First-principles data

When monoclinic Ti2Pd4Cu3 (space group No. 12) is calculated with r²SCAN, the formation energy is -0.44 eV per atom. When Ni3Pt (space group P4/mmm) is calculated with r²SCAN, the colour CIELAB (L*) is 86, the colour CIELAB (a*) is 1, the colour CIELAB (b*) is 2 and the colour CIELAB (C*) is 2.